First-principles data

According to r2SCAN+rVV10, Fe_6 on clean TiC(100) (not reacted with the substrate) (remark: this method missed its lab check; its magnetic state differs between methods) has a relative energy of the upright or heaped isomer with respect to the flat-lying isomer of 0.20 eV. According to GGA-PBEsol, a 2-atom Co cluster on bare monoclinic WO3(001) (unreacted with the surface) (remark: the same calculation in r2SCAN+rVV10 missed its lab check; an atom lies within the surface) has a relative energy of the upright or heaped isomer with respect to the flat-lying isomer of -0.21 eV. According to HSE06+D3(BJ)//r2SCAN+rVV10, W_4 on hydroxylated m-HfO2(-111) (2.3 terminal and 2.3 bridging OH groups per nm²) (not reacted with the substrate) (remark: the same calculation in r2SCAN+rVV10 missed its lab check; rests on an intact structure that is metastable against reacting with the surface) has a relative energy of the upright or heaped isomer with respect to the flat-lying isomer of 0.13 eV. According to r2SCAN+rVV10, Zn_5 on clean GaN(10-10) (not reacted with the substrate) (remark: this method missed its lab check) has a relative energy of the upright or heaped isomer with respect to the flat-lying isomer of 1.13 eV. At the rev-vdW-DF2 level, iron cluster containing 4 atoms on alpha-cristobalite SiO2(101), single silanol density 4.9 per nm² (not reacted with the substrate) (remark: the same calculation in r2SCAN+rVV10 missed its lab check; may include a change of the surface itself; rests on an intact structure that is metastable against reacting with the surface) shows a relative energy of the upright or heaped isomer with respect to the flat-lying isomer of -0.68 eV. At the GGA-PBEsol level, Zn_4 adsorbed on the (2×1) O/Mo(110) surface with 0.50 ML O in triply coordinated sites (not reacted with the substrate) (remark: the same calculation in r2SCAN+rVV10 missed its lab check; a larger cell may hold a lower, longer shape; rests on an intact structure that is metastable against reacting with the surface; the flat form isn't level) shows a relative energy of the upright or heaped isomer with respect to the flat-lying isomer of 0.29 eV. At the rev-vdW-DF2 level, Nb_4 cluster supported on a WS2 monolayer (not reacted with the substrate) (remark: the same calculation in r2SCAN+rVV10 missed its lab check) shows a relative energy of the upright or heaped isomer with respect to the flat-lying isomer of -0.66 eV. At the GGA-PBEsol level, Rh_6 on clean IrO2(110) (not reacted with the substrate) (remark: the same calculation in r2SCAN+rVV10 missed its lab check; the thin slab distorts) shows a relative energy of the upright or heaped isomer with respect to the flat-lying isomer of -0.25 eV. At the r2SCAN+rVV10 level, Zn_3 cluster supported on a MoS2 monolayer (not reacted with the substrate) (remark: this method missed its lab check; the heaped form may be barely stable, or a saddle) shows a relative energy of the upright or heaped isomer with respect to the flat-lying isomer of 0.69 eV. At the r2SCAN+rVV10 level, Re_2 on clean AlN(10-10) (not reacted with the substrate) (remark: this method missed its lab check) shows a relative energy of the upright or heaped isomer with respect to the flat-lying isomer of 1.33 eV. According to rev-vdW-DF2, Sn_5 cluster supported on a MoTe2 monolayer (not reacted with the substrate) (remark: the same calculation in r2SCAN+rVV10 missed its lab check) has a relative energy of the upright or heaped isomer with respect to the flat-lying isomer of -0.66 eV. At the GGA-PBEsol level, In_5 cluster on the clean distorted cubic TaN(100) surface (not reacted with the substrate) (remark: the same calculation in r2SCAN+rVV10 missed its lab check; a soft, vacancy-free slab, unlike the real crystal) shows a relative energy of the upright or heaped isomer with respect to the flat-lying isomer of 0.33 eV.